Calculated properties

Crystal  Space group  Theory  Average distance d_avg from Ge to the 6 nearest atoms [Å]  Average distance d_avg from As to the 6 nearest atoms [Å]
As5 Ge1  C2/m, no. 12  GGA-PBEsol  2.666  2.688